{"formula": "Q³ α-cristobalite SiO2(101) surface (4.9 SiOH nm⁻²)", "case": "band of the symmetric C-H stretch of CH3 bonded to N (6 modes per cell) at the reacting site after the step Ge-O-H* + Hf(NMe2)4 → Ge-O-Hf(NMe2)3* + HNMe2 (earlier: GeCl4 binds at O-H and loses Cl as HCl, then H2O replaces the grafted group's Cl with OH, releasing HCl (three times)), 1.6 nm² per periodic cell", "xc": "r2SCAN+rVV10", "remark": "the product may have lower forms", "mean internuclear distance r of the bonds taking part in the stretch [Å]": 1.101, "longitudinal Cartesian force constant between the bonded atoms [eV/Å²]": 27.4}